DFT (PBEsol) gives MgHgTe₂ (P4/mmm, #123) a formation energy per atom of -0.4 eV atom⁻¹.
DFT (r2SCAN) predicts that Ba₂SrTi₃O₉ (P3̄m1, #164) has a formation energy per atom of -3.4 eV atom⁻¹.